Simulation summary

| crystal | space group | case | theory | result |
|---|---|---|---|---|
| V3Ag | Pm-3m | at 5 GPa | r2SCAN+rVV10 | average DOS within approximately ±0.2 eV of the Fermi level 1.583 states/eV per atom; Fermi velocity averaged over the Fermi surface 2.497 10⁵ m/s |
| Fe$_{2}$MnPt | Fm-3m, No. 225 | - | WC | average DOS within approximately ±0.2 eV of the Fermi level 0.767 states/eV per atom; Fermi velocity averaged over the Fermi surface 3.070 10⁵ m/s; spin polarisation of the electronic states near the Fermi level -44.47 %; max. atomic spin moment m$_{s}$ 3.081 μ_B |
| W2B | I4/mcm | at 9 GPa | r2SCAN+SOC | average DOS within approximately ±0.2 eV of the Fermi level 0.510 states/eV per atom |
| NbRh$_{2}$Co | Ama2, No. 40 | - | r²SCAN | average DOS within approximately ±0.2 eV of the Fermi level 0.730 states/eV per atom; shear modulus (VRH average) 130.5 GPa; Hill-averaged Young's modulus 336.5 GPa; ν$_{VRH}$ 0.289; polycrystalline P-wave velocity 6.358 km s⁻¹; aggregate shear-wave velocity V$_{S}$ 3.461 km s⁻¹ |
| TaN | P-62m | +2.4% shear strain between [1-100] and [11-20] | HSE | average DOS within approximately ±0.2 eV of the Fermi level 0.065 states/eV per atom |
| Ag$_{4}$InGa$_{5}$ | Cm, No. 8 | - | SOGGA | average DOS within approximately ±0.2 eV of the Fermi level 0.325 states/eV per atom |
| CuFePb | P4/nmm, No. 129 | - | SCAN+rVV10 | average DOS within approximately ±0.2 eV of the Fermi level 0.596 states/eV per atom; spin polarisation of the electronic states near the Fermi level -41.33 %; max. atomic spin moment m$_{s}$ 2.861 μ_B |
| WC | P4/nmm, No. 129 | +2.25% biaxial strain parallel to (100), zero out-of-plane strain | GGA-PBEsol | average DOS within approximately ±0.2 eV of the Fermi level 0.490 states/eV per atom; Fermi velocity averaged over the Fermi surface 7.064 10⁵ m/s; strain-induced change in total energy 25.56 meV/atom; ⟨σ$_{∥}$⟩ (tension positive) 16.80 GPa |
| ScNb3C2P2 | P3m1 | - | GGA-PBEsol | average DOS within approximately ±0.2 eV of the Fermi level 0.232 states/eV per atom |
| Hf3SSeTe4 | P3m1 | +1.6% biaxial strain in the (0001) plane, other dimensions held | HSE06+D3(BJ) | average DOS within approximately ±0.2 eV of the Fermi level 0.060 states/eV per atom |
| SrAu$_{2}$P$_{2}$ | I4/mmm, No. 139 | lattice fixed to that of SrNi$_{2}$P$_{2}$ | WC | average DOS within approximately ±0.2 eV of the Fermi level 0.350 states/eV per atom |
| YAu | Cmcm, No. 63 | - | GGA-PBEsol | average DOS within approximately ±0.2 eV of the Fermi level 0.699 states/eV per atom; Fermi velocity averaged over the Fermi surface 3.797 10⁵ m/s |
| CaIr2Pb7 | I4/mmm | on the lattice of CaIr2In7 | r²SCAN | average DOS within approximately ±0.2 eV of the Fermi level 0.400 states/eV per atom |
| Y$_{5}$CoHg$_{4}$ | P4/mmm, No. 123 | at 1 GPa | HSE | average DOS within approximately ±0.2 eV of the Fermi level 0.506 states/eV per atom; spin polarisation of the electronic states near the Fermi level 0.51 %; max. atomic spin moment m$_{s}$ 1.808 μ_B |
| Pt$_{2}$Ni$_{3}$Al$_{5}$ | C2/m, No. 12 | (001) in-plane biaxial strain of -1.5% | r²SCAN | average DOS within approximately ±0.2 eV of the Fermi level 0.368 states/eV per atom; strain-induced change in total energy 6.421 meV/atom; ⟨σ$_{∥}$⟩ (tension positive) -5.405 GPa |
| Al$_{2}$AuZn$_{3}$ | R-3m, No. 166 | lattice fixed to that of Mg$_{2}$AuZn$_{3}$ | OFR2 | average DOS within approximately ±0.2 eV of the Fermi level 0.381 states/eV per atom |
| body-centered cubic Ag | - | at 5 GPa | GGA-PBEsol | average DOS within approximately ±0.2 eV of the Fermi level 0.271 states/eV per atom; Fermi velocity averaged over the Fermi surface 13.95 10⁵ m/s |
| La3Ru2Ge3 | C2/m | +2% biaxial strain in the (010) plane, other dimensions held | r²SCAN | average DOS within approximately ±0.2 eV of the Fermi level 0.424 states/eV per atom; strain-induced change in total energy 7.643 meV/atom; ⟨σ$_{∥}$⟩ (tension positive) 2.523 GPa |
| Gd$_{3}$Ag$_{3}$Si$_{2}$Ge | P-62m, No. 189 | - | HSE | average DOS within approximately ±0.2 eV of the Fermi level 0.109 states/eV per atom; spin polarisation of the electronic states near the Fermi level 5.14 %; max. atomic spin moment m$_{s}$ 7.061 μ_B |
| USi2 | Cmmm | - | r²SCAN | average DOS within approximately ±0.2 eV of the Fermi level 0.802 states/eV per atom |
| TiNiCuAl | P-3m1 | - | DFT-LDA | average DOS within approximately ±0.2 eV of the Fermi level 0.556 states/eV per atom |
| monoclinic NbTe$_{2}$ | - | +2.25% uniaxial strain parallel to [010] | GGA-PBEsol | average DOS within approximately ±0.2 eV of the Fermi level 0.401 states/eV per atom; strain-induced change in total energy 3.462 meV/atom; stress along the uniaxial loading direction (positive for tension) 2.048 GPa |
| Zr$_{4}$NiGaN$_{2}$ | P-6m2, No. 187 | lattice fixed to that of Ti$_{4}$NiGaN$_{2}$ | DFT-LDA | average DOS within approximately ±0.2 eV of the Fermi level 0.553 states/eV per atom |
| Sc$_{2}$Au$_{2}$Cd$_{3}$ | R-3m, No. 166 | - | r²SCAN | average DOS within approximately ±0.2 eV of the Fermi level 0.425 states/eV per atom |